Within r²SCAN, monoclinic Pd3WS3Se2 (Cm) is found to have a density ρ of 7.281 g/cc, a mean distance to the closest neighbouring atom of 2.405 angstrom, a lattice parameter a of 11.93 angstrom, a unit-cell edge length b of 3.259 angstrom, a lattice constant c of 8.910 angstrom and a lattice parameter β (conventional cell) of 94.58 °. tetragonal K2NaLiS2 (P-4m2) was studied in HSE06, where its calculated minimum vertical band gap equals 3.972 eV.